diamond cubic Si in Fd-3m, Ga on Si's site next to Sb on Si's site, charge 0, atom: Sb with 3 Si at 2.55 Å and 1 Ga at 2.60 Å, part of the defect | PBEsol ΔSCF on r²SCAN geometries (remark: such values missed their lab check, which had only other elements; one k-point can split like atoms by about 0.3 eV) | core-level Sb 3d binding-energy shift (relative to Sb on Si's site at charge +1): -0.61 eV
O(2×2)/Ru(0001) surface with hcp-site O at 1/4 ML coverage, Ru atom (in C14H17Ru; bonded to 10 C) of the adsorbed product of the step Ru(EtCp)2 → C14H17Ru* + H* (Ru(EtCp)2 dissociates at a C-H bond of an ethyl's CH3), surface coverage 0.99 nm⁻² | RPBE ΔSCF on r²SCAN+rVV10 geometries (remark: its lab check passed, but had no case like this; the product may have lower forms; less sure for a transition metal in a compound) | core-level Ru 3d5/2 binding energy (from the Fermi level, calibrated to one measured line): 280.12 eV | core-level Ru 3d5/2 binding-energy shift (relative to the substrate's own line): 0.12 eV
amorphous In-Zn oxide (In:Zn = 1:1), In atom (bonded to 5 O at 2.08 to 2.24 Å), defect-free, quenched sample 3 | r²SCAN with semicore states (remark: such values missed their lab check, which had only other elements; a learned potential made the glass) | quadrupole coupling C_Q of ¹¹⁵In: 320 MHz
an O vacancy holding one H in amorphous InGaZnO4 of low density (5.53 g/cm³), 24 sampled sites that can trap electrons, Fermi level at the conduction band minimum | hybrid DFT (HSE06) (remark: a learned potential made the glass; not checked against measurements) | share of sites whose stable charge is +1: 96 % | share of sites whose stable charge is -1: 4 %
reaction of the F⁻ anion with Ga(OH)2(H2O)–NHGa(OH)2(H2O) (model compound for GaN) that cleaves the Ga–N linkage in water, pathway with the entering group first bound to the metal, at 1 M etchant with 3 more explicit waters | ωB97M-V/SMD//B3LYP-D4 (remark: this method missed its lab check; the change with temperature is unreliable; the metal has fewer neighbors than in many solids, so may react far more easily than its film; the metal may hold too few waters; ωB97M-V's barriers on metals are below measured ones; forms with a further bridge, which can be much lower, were left out) | Gibbs energy barrier at 80 °C (largest rise from the reactants or any minimum reached first): 53.3 kJ/mol | log10 of the Eyring rate per bond in s⁻¹ (80 °C, 1 mol/L of etchant): 5.0
the aqueous cleavage of the Si-O bond of SiF3-OSiF3 (a cluster model of SiO2) by HF with H3O⁺, 3 further explicit waters, etchant at 1 mol/L, its parts already together, associative path | ωB97M-V/C-PCM//B3LYP-D4 (remark: this method missed its lab check) | Gibbs energy of the reactant complex relative to the separated reactants (25 °C): 45.2 kJ/mol | Gibbs energy of the first intermediate relative to the separated reactants (adduct, 25 °C): 51.4 kJ/mol | Gibbs energy of the second transition state relative to the separated reactants (Si-O forms, 25 °C): 55.4 kJ/mol | Gibbs energy of the second intermediate relative to the separated reactants (adduct, 25 °C): 50.3 kJ/mol | Gibbs energy of the third transition state relative to the separated reactants (H transfer, 25 °C): 68.6 kJ/mol | Gibbs energy of the third intermediate relative to the separated reactants (adduct, 25 °C): 45.1 kJ/mol
wurtzite GaN, Ni interstitial (Ni_i), charge +1, spin 1/2, about Cs symmetry, nucleus: Ga with 4 N at 1.90 to 2.04 Å and 1 Ni at 2.38 Å, 2.38 Å from the atom with the most spin | DD-PBE0 on HSE06 geometries (remark: the isotropic part lacks core polarization) | isotropic ⁶⁹Ga hyperfine coupling a: -15.6 MHz | axial ⁶⁹Ga hyperfine coupling b (A∥ = a + 2b): 3.69 MHz
CH2OH* → HCHO* + H* on Ni/Si-terminated NiSi(111) | harmonic transition-state theory on r²SCAN+rVV10//rev-vdW-DF2 (remark: the same calculation in rev-vdW-DF2 missed its lab check on barriers) | log10 of the forward rate constant in s⁻¹ (200 °C): 11.0 | log10 of the forward rate constant in s⁻¹ (300 °C): 11.3 | log10 of the forward rate constant in s⁻¹ (400 °C): 11.5 | log10 of the backward rate constant in s⁻¹ (300 °C, per site at unit coverages): 0.6
In-Ga-Zn oxide (amorphous, 4:2:3 metal atomic ratio), In atom (neighbours O at 2.08, 2.11, 2.14, 2.14 and 2.24 Å; nearest metal In at 3.19 Å), defect-free, melt-quenched sample 3 | r²SCAN ΔSCF (remark: not checked against measurements; a learned potential made the glass) | core-level In 3d binding-energy shift (relative to its element's mean in the defect-free film): -0.01 eV
an extra H atom in amorphous Mo2C, mean over cells, at the most stable site | DFT (r2SCAN) (remark: a learned potential made the glass) | distance from H to the nearest host atom: 1.89 Å | coordination number of H: 4.3
bare GaAs (110) substrate, O atom (bonded to H and C; donating an H bond to O) of intact adsorbed acetylacetone (enol), surface coverage 0.74 nm⁻² | PBEsol ΔSCF on r²SCAN+rVV10 geometries (remark: its lab check passed, but had no case like this; less sure, as electrons probably drifted into a level that the hole pulls down) | core-level O 1s binding energy (from the vacuum level of the adsorbate-free surface, calibrated to one measured line): 538.66 eV
Rh3Te8 in R-3, r2SCAN structure | r²SCAN + spin-orbit coupling + Boltzmann transport with a constant mean free path (remark: not checked against measurements; without dispersion, so weakly bound layers or chains may lie too far apart) | transverse orbital magnetoresistance Δρ/ρ (averaged over three axes, with field times mean free path at 100 T nm): 0.51 % | transverse orbital magnetoresistance Δρ/ρ (averaged over three axes, with field times mean free path at 1000 T nm): 21 % | longitudinal orbital magnetoresistance Δρ/ρ (averaged over three axes, with field times mean free path at 100 T nm): 0.35 % | longitudinal orbital magnetoresistance Δρ/ρ (averaged over three axes, with field times mean free path at 1000 T nm): 8.0 %
CNH2 on Co/Si-terminated CoSi(100) | optB88-vdW//rev-vdW-DF2 (remark: the same calculation in rev-vdW-DF2 missed its lab check) | formation energy (against CH4(g), NH3(g) and H2(g)): 1.59 eV
non-crystalline Al2O3 carrying 7.2 OH per nm² of surface, N atom (in C12H31N4W; bonded to C and W; one of 2 alike) of reacted W(NtBu)2(NMe2)2 (turned into C12H31N4W (with H from the slab, on O)), surface coverage 0.45 nm⁻² | r²SCAN on r²SCAN+rVV10 geometries (remark: one small patch, and a learned potential made the glass; the surface is metastable, as it has a lower form; other products may be lower) | Bader charge of N (ground state): -1.20 e | Bader charge of N (with the core hole, counting its charge): -1.10 e | adsorbate's gain of Bader electrons with the core hole (which overstates the charge transfer): 0.14
one Pt atom on free-standing monolayer GaS with one S vacancy in the upper face | HSE06+rVV10 on r²SCAN+rVV10 geometries (remark: not checked against measurements; the path crosses beside the opening) | barrier to pass through the sheet from its deepest site: 4.51 eV
In-Ga-Zn oxide (amorphous, 1:3:6 metal atomic ratio), H atom (of a hydroxyl; nearest O at 0.964 and 2.43 Å; its O has Zn at 1.98 Å (which has 5 O), Ga at 2.02 Å (5 O)) at interstitial H (charge -1; as a hydroxyl; nearest metals Zn at 2.5 Å, Ga at 2.5 Å, In at 2.6 Å, Zn at 2.6 Å and Zn at 2.9 Å) | DFT (r2SCAN) (remark: such values missed their lab check, which had only other elements; a learned potential made the glass; metals trap two of the electrons, and in HSE06 such forms are almost never as stable as charge +1; includes a lasting rearrangement of the glass) | quadrupole coupling C_Q of ²H: 0.302 MHz | field-gradient asymmetry η: 0.07
In-Ga-Zn oxide (amorphous, 4:1:1 metal atomic ratio), In atom (neighbours O at 2.11, 2.14, 2.17, 2.26, 2.28 and 2.61 Å; nearest metal In at 3.22 Å; 4.19 Å from the defect) at an O vacancy (charge +1; the missing O was bonded to 4 In; nearest metals In at 2.2 Å, In at 2.2 Å, In at 2.3 Å, In at 2.7 Å and In at 3.8 Å) | DFT (r2SCAN) (remark: not checked against measurements; a learned potential made the glass; it may ionize in a larger cell; this method's Ga and In couplings were 30 to 70% too small in two measured radicals; the isotropic part lacks core polarization; this form is never the stable one in HSE06) | isotropic ¹¹⁵In hyperfine coupling: 205 MHz | principal ¹¹⁵In hyperfine value (smallest in size): 204 MHz | principal ¹¹⁵In hyperfine value (middle in size): 204 MHz | principal ¹¹⁵In hyperfine value (largest in size): 208 MHz
unmodified copper (111), ordered monolayer of the carboxylic acid C5H10O2 (R-COOH → RCOO* + ½ H2, R = butyl), packing density 3.64 molecules/nm², 1 per supercell | optB88-vdW on rev-vdW-DF2 geometries (remark: this kind of calculation missed its lab check; such changes were mostly too negative; noisy by about 0.05 eV) | change in work function on coating: -0.87 eV
cleavage of the Si–O bond by aqueous HF2⁻ in the Si(OH)3-OSi(OH)3 cluster model of SiO2, 1 further explicit water, etchant at 1 mol/L, associative path | ωB97M-V/SMD//B3LYP-D4 (remark: this method missed its lab check; with so few waters the separated reactants lie too high, so the etchant seems too reactive) | electronic energy of the reactant complex relative to the separated reactants: -79.6 kJ/mol | electronic energy of the first transition state relative to the separated reactants (Si-F forms): -43.6 kJ/mol | electronic energy of the intermediate relative to the separated reactants (adduct): -63.2 kJ/mol | electronic energy of the second transition state relative to the separated reactants (Si-O breaks and H transfer): -44.3 kJ/mol | electronic energy of the product complex relative to the separated reactants: -77.1 kJ/mol
gas-phase electron-impact dissociative ionization MoH2F3 + e⁻ → H⁺ + MoHF3 + 2e⁻ | ωB97M-V//ωB97X-D3(BJ) (remark: not checked against measurements) | thermochemical threshold energy at 0 K: 15.17 eV
Ru(acac) adsorbed on Ru/Si-terminated CsCl-type RuSi(110), acac: acetylacetonate | optB88-vdW//rev-vdW-DF2 (remark: the same calculation in rev-vdW-DF2 missed its lab check) | formation energy (against Ru(s), CH4(g), H2O(g) and H2(g)): 5.37 eV
quartz (SiO2) in P3_221, #154, Ag replacing Si (Ag_Si), charge -1, atom: Si with 4 O at 1.59 to 1.64 Å, 3.3 Å from the defect | PBEsol ΔSCF on r²SCAN geometries (remark: such values missed their lab check; the frozen core may make Si's shifts 10 to 20% too large) | core-level Si 2p binding-energy shift (relative to the perfect crystal): -1.48 eV
the gas-phase dissociative ionization e⁻ + PhOMe → OPh⁺ + CH3 + 2 e⁻, parent molecule: anisole | r²SCAN-D4//ωB97X-D3(BJ) | thermochemical threshold energy at 0 K: 11.17 eV
m-Hf0.5Zr0.5O2 (111) slab in vacuum (P21/c, 5 cation layers), alternating Hf/Zr atomic layers, clean surfaces | r²SCAN on r²SCAN+rVV10 geometries (remark: not checked against measurements) | surface energy (mean of both faces): 1.41 J/m2 | energy relative to the bulk monoclinic (P21/c) phase: 431.2 meV per cation | magnitude of the difference between its faces' vacuum levels: 0.01 eV
(22-45)[1-100] symmetric tilt grain boundary in hcp Zr | DFT (r2SCAN) (remark: not checked against measurements; r2SCAN puts another bulk phase lower; the work of separation may be too high; may not be converged; may depend on the cell's size; the boundary is a wide layer) | work of separation: 3.20 J/m²
amorphous TiO2 with 4.1 OH per nm², MoCl5 adsorbed on a full inhibitor layer of butylphosphonic acid (bound by BuPO3H2 + OH* → PC4H10O3* + H2O; 3.4 per nm²), less one molecule per cell,, 1.46 nm² cell | r²SCAN+rVV10 (remark: one patch of a glass that a learned potential made; the reference layer relaxed to a lower form) | shortest distance from the molecule's Cl to an inhibitor's H: 2.17 Å | shortest distance from the molecule's Mo to an inhibitor's O: 2.03 Å | height of the precursor's Mo above the undisturbed layer's top heavy atom: 1.5 Å | net Bader charge of the adsorbed molecule: -0.16 e
two H sitting in one O vacancy of amorphous Ga-Zn oxide having Ga:Zn = 2:1, average over sites | hybrid DFT (HSE06) (remark: a learned potential made the glass; not checked against measurements) | lowest single-hop barrier (charge 0, H moves among the metals): 0.85 eV | lowest single-hop barrier (charge 0, from two H on metals to H2): 1.39 eV | lowest single-hop barrier (charge 0, from two H on metals to one H on metal and a hydroxyl): 1.78 eV
H interstitial in amorphous In-Ga-Zn-O (In:Ga:Zn = 3:2:1), sample #3, 174 atoms | HISS (remark: a learned potential made the glass; the activation energy is too high, to judge by measurements) | long-range migration barrier from the deepest site (charge +1): 1.56 eV
NH2(ads) on Al-terminated CuAl2(001), θ phase | rev-vdW-DF2 | net Bader charge on the adsorbate: -0.90 e | work function change on adsorption (one adsorbate per 1.46 nm²): -0.32 eV | highest harmonic wavenumber of the adsorbate: 3385 cm-1
LaZnSn in P6_3/mmc, #194, r²SCAN geometry | HSE06 + Boltzmann transport with a constant mean free path (remark: the same calculation in r2SCAN missed its lab check; the mean Hall coefficient's sign depends on the scattering that is assumed) | ordinary weak-field Hall coefficient at 295 K (negative if electron-like) (field along a): -23.8 ×10⁻¹⁰ m³/C | ordinary weak-field Hall coefficient at 295 K (negative if electron-like) (field along c): -4.47 ×10⁻¹⁰ m³/C | ordinary weak-field Hall coefficient at 295 K (negative if electron-like) (averaged over directions): -17.4 ×10⁻¹⁰ m³/C
In-Ga-Zn oxide (amorphous, 1:2:1 metal atomic ratio), O atom (bonded to 1 In and 2 Ga; 3.86 Å from the defect) at an O vacancy holding one H (charge -1; as H on metal; the missing O was bonded to 3 Ga; nearest metals Ga at 1.4 Å, Zn at 2.0 Å, Ga at 2.3 Å, Zn at 3.0 Å and Ga at 3.2 Å) | LAK on r²SCAN geometries (remark: such values missed their lab check; a learned potential made the glass; metals trap two of the electrons, and in HSE06 such forms are almost never as stable as charge +1) | quadrupole coupling C_Q of ¹⁷O: 5.33 MHz
gaseous InMe2(iPr), name: isopropyldimethylindium | ωB97M-V//ωB97X-D3(BJ) (remark: not checked against measurements) | vertical ionization energy: 8.28 eV | adiabatic ionization energy: 7.25 eV | adiabatic electron affinity: 0.32 eV | anion vertical detachment energy: 1.03 eV